{"formula": "monoclinic HfO2", "case": "C-Sn pair (C(O)–Sn(Hf)), charge -1, spin 1/2, on the O site with 4 Hf at a mean 2.20 Å, about C1 symmetry, nucleus: Hf with 6 O at 2.06 to 2.27 Å and 1 C at 2.28 Å, 2.28 Å from the atom with the most spin", "xc": "PBEsol on HSE06 geometries", "remark": "this charge is never the stable one; the isotropic part lacks core polarization", "¹⁷⁷Hf isotropic hyperfine parameter a_iso [MHz]": -9.89, "dipolar ¹⁷⁷Hf hyperfine coupling constant T (A∥ = a_iso + 2T) [MHz]": -0.39}